cubic Y2O3 in Ia-3, vacancy of O next to a vacancy of Y, charge -2, spin 1/2, on the Y site with 6 O at a mean 2.28 Å, about C1 symmetry, nucleus: Y with 5 O at 2.22 to 2.30 Å, 4.2 Å from the atom with the most spin
functional: HSE06
remark: hardly checked against measurements for such a metal; the orbital term is left out, and may be large; the isotropic part lacks core polarization
isotropic part of the ⁸⁹Y hyperfine tensor: -85.6 MHz
⁸⁹Y uniaxial hyperfine constant (A∥ − a$_{iso}$)/2: -6.89 MHz